Computed values

Task: estimate the DD-RSH-CAM result for scandium replacing indium (Sc_{In}) in InAl7N8 in #8 (an ordered alloy).
Answer: d_NN(Sc–N) at q = +1 2.00 Å and magnitude of the Sc displacement from its lattice site for defect charge +1 0.02 Å

Q: What does DD-RSH-CAM give for scandium replacing aluminum (Sc_{Al}) in Al7BN8 in #8 (an ordered alloy, on the 4b site with 4 N neighbours at a mean 1.90 Å)?
A: The d_NN(Sc–N) at q = -2 is 2.07 Å, the magnitude of the Sc displacement from its lattice site for defect charge -2 is 0.19 Å, the d_NN(Sc–N) at q = -4 is 2.07 Å and the magnitude of the Sc displacement from its lattice site for defect charge -4 is 0.18 Å.